## gaseous SnOI2⁺, doublet, cation of: diiodooxotin
ωB97X-D3(BJ) results
R_Sn–O: 1.940 Å
distance from the tin centre to a ligand iodine atom: 2.535 Å
I–Sn–I angle: 131 deg
∠I–Sn–O: 115 deg

## one Ne atom on free-standing graphene with a divacancy, at the transition state for permeation
r2SCAN+rVV10 results
distortion energy of the sheet: 1.54 eV
total m_spin: 0.00 μB

## H-atom loss on electron ionization of gaseous CHFCl2 (products: CFCl2⁺ + H + 2 e⁻)
r2SCAN-D4//ωB97X-D3(BJ) results
reaction threshold energy from thermochemistry at 0 K: 12.09 eV

## Si(110), with one H on each top Si atom, C atom (in CHF2; bonded to H and 2 F, and to Si of the surface) of reacted CF2 (turned into CHF2 (with H from the slab, on Si)), coverage 0.80 per nm²
HSE06 ΔSCF on r2SCAN+rVV10 geometries results
remark: not checked against measurements; other products may be lower
C 1s binding energy shift relative to C bonded to 2 F in gas-phase CF2: -5.55 eV

## the reaction CH3* → CH2* + H* on Si-terminated tetragonal MoSi2(112)
harmonic transition-state theory on RPBE//rev-vdW-DF2 results
remark: the surface itself rearranges
log10(k1/s⁻¹), forward step, T = 200 °C: -4.8
log10(k1/s⁻¹), forward step, T = 300 °C: -1.8
log10(k1/s⁻¹), forward step, T = 400 °C: 0.3
300 °C reverse rate constant per site at unit coverages, log10(k/s⁻¹): 3.6

## amorphous InGaZnO4, In atom (bonded to 5 O; 3.45 Å from the defect) at an O vacancy (charge 0; the missing O was bonded to 1 In, 1 Ga and 1 Zn; nearest metals In at 1.6 Å, Ga at 1.6 Å, Zn at 2.7 Å, Zn at 3.1 Å and Ga at 3.4 Å)
DFT-r2SCAN results
remark: such values missed their lab check, which had only other elements; a learned potential made the glass
¹¹⁵In quadrupolar coupling constant C_Q: 117 MHz
quadrupolar asymmetry parameter ηQ: 0.79

## an isolated pair of neutral Zn and Cs atoms, lowest electronic state found
scalar-relativistic r2SCAN results
HOMO energy at 1.3 Å: -2.63 eV
HOMO energy at 1.4 Å: -2.62 eV
HOMO energy at 1.5 Å: -2.58 eV
HOMO energy at 1.6 Å: -2.53 eV
HOMO energy at 1.8 Å: -2.37 eV
HOMO energy at 2 Å: -2.18 eV

## geminal-silanol-terminated α-quartz SiO2(0001) (9.7 OH nm⁻²), etch step (*O)2Si(OH)2 + H2O(g) + NH3(g) → (*O)Si(OH)3 + *OH + NH3(g) (H2O breaking the Si-O back bond, with NH3 as the proton's relay), in-plane cell area of 1.44 nm²
rev-vdW-DF2//r2SCAN+rVV10 results
remark: not checked against measurements; a better way to the gas may need less
desorption energy of the gas-phase product: 0.40 eV

## adsorbate-free monoclinic WO3(001) surface, ordered monolayer of the carboxylic acid C3H6O2 (R-COOH → RCOO* + H*, R = ethyl, H* on a surface anion), surface density 1.84 molecules per nm², 1 in each cell
rev-vdW-DF2 results
remark: protons moved, so the layer isn't quite the equation's product
avg. no. of bonds to substrate: 1 per molecule
O_ads–W_surf bond distance: 2.19 Å

## Si2N2O [Cmc21], O on N's site, charge -1, atom: Si with 2 O at 1.70 to 1.71 Å, 2 N at 1.83 to 1.85 Å and 1 Si at 2.49 Å, 1.4 Å from the defect
r2SCAN ΔSCF results
remark: such values missed their lab check; the frozen core may make Si's shifts 10 to 20% too large
Si 2p core-level shift relative to the perfect crystal: -1.18 eV
Si 2p BE shift due to initial-state effects, relative to the perfect lattice: -0.76 eV
final-state term of the Si 2p CLS (referenced to the defect-free bulk): -0.42 eV

## the aqueous cleavage of the Ge-Si bond of GeH2(SiH3)-SiH3 (a cluster model of SiGe) by H2F3⁻, 3 further explicit waters, etchant at 1 mol/L, direct path with no adduct
ωB97M-V/SMD//B3LYP-D4 results
remark: this method missed its lab check; ωB97M-V's barriers for Ge and SiGe are far above those from measured etch rates
gas-phase electronic contribution to ΔG‡ at 25 °C: 84.6 kJ/mol
implicit solvation contribution to the free energy barrier at 25 °C: 34.2 kJ/mol
ΔZPE‡ at 25 °C: -3.7 kJ/mol
ΔH_therm contribution to ΔG‡(25 °C): 0.9 kJ/mol
entropic barrier −TΔS‡ at 25 °C: 52.7 kJ/mol

## HfO2/SiO2 gate stack on Si(001), Si atom (bonded to 3 Si at 2.35 to 2.42 Å; 0.0 Å from the defect's centre; 0.4 Å into the Si from the Si/SiO2 interface at the channel's lower face) at a Si dangling bond (backed by three Si) (charge -1; 0.4 Å into the Si from the Si/SiO2 interface at the channel's lower face) in a stack
HSE06 ΔSCF results
remark: atoms' shifts narrowly missed their lab check; one small model of the interface; the frozen core made Si's shifts 12% too large in test molecules
Si 2p core-level binding-energy shift ΔEB from the average peak position inside the pristine silicon: -1.42 eV